Calculated properties

harmonic transition-state theory on RPBE//rev-vdW-DF2 run on RhCl3* + B* → RhCl2* + BCl* on Rh(111) (23.8 B/nm² precoverage), simulation cell of 1.01 nm² in the surface plane (remark: the surface itself rearranges; the layer rearranges into a lower form than its reference; an adsorbed state may be short-lived; it may split as it lands; the layer has a lower arrangement that the search missed; the barrier may be too high, as the path starts above the reactants' lowest state; may be too fast, as any rise to the separated fragments isn't counted) finished: log10 of the forward rate constant in s⁻¹ (200 °C, per site at unit coverages) = -3.1, log10 of the forward rate constant in s⁻¹ (300 °C, per site at unit coverages) = -0.4, log10 of the forward rate constant in s⁻¹ (400 °C, per site at unit coverages) = 1.4
ωB97X-D3(BJ) run on reactant-side complex (gas-phase ligand exchange, HfH(CH3O)3 + BH3 → HfH2(CH3O)2 + BH2OCH3), 2S+1 = 1 finished: B-O distance (bond that the reaction forms) = 3.50 Å, B-O Mayer bond order (bond that the reaction forms) = 0.00
LAK on r2SCAN geometries run on non-crystalline Ga2O3, O atom (bonded to 3 Ga; 3.27 Å from the defect) at an O vacancy holding one H (charge -1; as H on metal; the missing O was bonded to 3 Ga; nearest metals Ga at 1.5 Å, Ga at 1.7 Å, Ga at 2.0 Å, Ga at 3.1 Å and Ga at 3.3 Å) (remark: such values missed their lab check; a learned potential made the glass; metals trap two of the electrons) finished: quadrupole coupling C_Q of ¹⁷O = 6.12 MHz
HSE06 on r2SCAN geometries run on an extra La atom in amorphous Al3O3N, Fermi level at mid-gap (remark: not checked against measurements; a learned potential made the glass) finished: most stable charge state = 3 e
ωB97M-V//r2SCAN+rVV10 run on a-Ta2O5 with 4.7 OH/nm², reaction O-H* + Zr(NEtMe)4 → O-Zr(NEtMe)3* + HNEtMe (first ligand exchange), 1.27 nm² slab cell (remark: r2SCAN+rVV10 missed its lab check on barriers; no saddle was found; one patch of a glass that a learned potential made; the path ends above the lowest product, and the step's own rise may be far lower) finished: overall barrier (largest rise from any state to a later one, desorption included) = 1.16 eV
DFT (PBEsol) run on bixbyite In2O3, lanthanum-for-indium substitution, In site with C2 symmetry, charge state +2 (remark: rough, as an atom is too loosely held to be harmonic) finished: on-site force constant of La (softest direction) = 13.5 eV/Å², on-site force constant of La (intermediate direction) = 16.5 eV/Å², on-site force constant of La (stiffest direction) = 22.0 eV/Å²
DFT (PBEsol) run on alpha-quartz GeO2 (P3121), Cr migration by the interstitial mechanism, path: the lowest for long-range travel along one line, charge +3 (remark: a rival form or path lies close; the supercell may bias an open shell's anisotropy; not checked against measurements) finished: slope of the migration barrier with tensile biaxial strain in the (001) plane = -18 meV/%, slope of the migration barrier with tensile strain under uniaxial stress along [100] (minimum over orientations) = -16 meV/%, slope of the migration barrier with tensile strain under uniaxial stress along [100] (maximum over orientations) = 1 meV/%
binary-encounter-Bethe (BEB) theory on G0W0 levels//ωB97X-D3(BJ) run on gaseous GeCl3(OEt), name: trichloro(ethoxy)germane (remark: not checked against measurements) finished: total electron-impact ionization cross section at 12 eV = 0.0484 Å², total electron-impact ionization cross section at 15 eV = 2.02 Å², total electron-impact ionization cross section at 20 eV = 6.68 Å², total electron-impact ionization cross section at 30 eV = 13.3 Å², total electron-impact ionization cross section at 50 eV = 18.8 Å², total electron-impact ionization cross section at 70 eV = 19.9 Å²
DFT (r2SCAN) run on amorphous oxide with a metal composition of In:Ga:Zn = 1:3:6, Ga atom (bonded to 4 O; 3.02 Å from the defect) at an O vacancy holding one H (charge -1; as H on metal; the missing O was bonded to 1 Ga and 3 Zn; nearest metals Zn at 1.5 Å, Ga at 1.7 Å, Zn at 2.0 Å, Zn at 2.3 Å and Ga at 3.4 Å) (remark: such values missed their lab check; a learned potential made the glass; metals trap two of the electrons, and in HSE06 such forms are almost never as stable as charge +1) finished: quadrupole coupling C_Q of ⁷¹Ga = 13.2 MHz, field-gradient asymmetry η = 0.79
harmonic transition-state theory on r2SCAN+rVV10//rev-vdW-DF2 run on reaction cyclo[CCCHCHCH]* → CCHCHCHC* on Al/Cu-terminated θ-CuAl2(101) (remark: the same calculation in rev-vdW-DF2 missed its lab check on barriers) finished: log10 of the forward rate constant in s⁻¹ (200 °C) = -2.5, log10 of the forward rate constant in s⁻¹ (300 °C) = 0.4, log10 of the forward rate constant in s⁻¹ (400 °C) = 2.4, log10 of the backward rate constant in s⁻¹ (300 °C) = 6.7
PBE0-D3(BJ)/SMD//B3LYP-D4 with 12 explicit outer waters run on aqueous-phase deprotonation step [Zr(C2H4NO2)2(OH)2(H2O)2] → [Zr(C2H4NO2)2(OH)3]⁻ + H2O + H⁺, ligand, in any protonation state: glycinate (remark: the same calculation in ωB97M-V/SMD missed its lab check; the method's mean absolute error on like measurements is 2.2 log units) finished: pKa at 25 °C = 4.1
optB88-vdW//rev-vdW-DF2 run on bond scission step CoH(PF3)4* → Co(PF3)4* + H* on the Co/Si-terminated (100) facet of CoSi at an initial coverage of 5.1 P* per nm², simulation cell of 1.56 nm² in the surface plane (remark: the same calculation in rev-vdW-DF2 missed its lab check on clean surfaces' barriers) finished: activation barrier from the adsorbed reactant = 0.91 eV, energy of the transition state relative to the gas-phase reactant = 0.15 eV